DFT results

BEEF-vdW gives BiSn$_{3}$Cu$_{4}$ [Pmm2, no. 25] an E$_{f}$ of 0.04 eV per atom. HISS predicts that the (111) surface of Rb2ZrBr6 [Fm-3m] (12.3 Å film) has a theoretical band gap of 4.56 eV. MS-B86bl gives the (110) facet of ScMg$_{4}$Ca$_{3}$ [P4/mmm, no. 123] (5.3 Å thick) a vacuum work function of 2.95 eV. DD-PBE0 gives the neutral V$_\text{Mn}$ defect in SnMn$_{2}$F$_{6}$ [P$\bar{3}$1m, no. 162] (27-atom simulation cell) a theoretical maximum bandgap in the neighbourhood of the Fermi energy of 4.691 eV, a theoretical occupied-unoccupied gap of 4.691 eV, a total spin magnetic moment of the cell of 25 Bohr magnetons and a largest atomic spin magnetic moment of 4.660 Bohr magnetons. DFT-r2SCAN predicts that Ni$_{2}$Pt$_{2}$Ru$_{3}$IrSi$_{8}$ [Cm, no. 8] has an E$_{f}$ of -0.51 eV per atom. BEEF-vdW predicts that the (100) facet of AuCoBaP [P4/nmm, no. 129] (7.6 Å thick) has a DOS within ~0.2 eV of E$_{F}$ of 0.502 states/eV per atom and a largest atomic spin magnetic moment of 0.000 Bohr magnetons. MS-PBEl predicts that the Nb$_\text{Ti}$ defect in Ta$_{2}$TiCr$_{2}$C$_{5}$ [R3m, no. 160] (1 in every 4 substituted) (remark: not the ground state) has a DOS within ~0.4 eV of E$_{F}$ of 0.315 states/eV per atom, a spin polarisation of the electronic states near the Fermi level of 24.30 %, a total spin magnetic moment of the cell of 18.07 Bohr magnetons and a largest atomic spin magnetic moment of 2.365 Bohr magnetons. DFT-HSE06 gives the Sn$_\text{Ga}$ defect (site 5 of 6) in Ga$_{6}$InAs$_{6}$Sb [Cm, no. 8] (1 in every 18 substituted) (remark: doubtful: it includes the strain energy of another functional's geometry) a substitutional energy of 1.49 eV. DFT-PBEsol gives Cd3ZnSTeSe2 [Amm2] a V/N of 27.2 Å^3/atom. rMS-RPBEl predicts that UCs$_{2}$I$_{6}$ [Fm$\bar{3}$m, no. 225] has a largest atomic spin magnetic moment of 2.137 Bohr magnetons. DFT (LDA) predicts that Cd substituting for In (next to 4 As) in In3Ga4P3As4 [R3m] (1 in 9) (remark: doubtful) has a total spin magnetic moment of the cell of 0.000 Bohr magnetons and a largest atomic spin magnetic moment of 0.000 Bohr magnetons. DFT-PBEsol predicts that the neutral V$_\text{S}$ defect (site 1 of 3) in TlRbS$_{5}$ [Cm, no. 8] (28-atom supercell, elemental reference states) has an E$_{f}$ of 0.29 eV.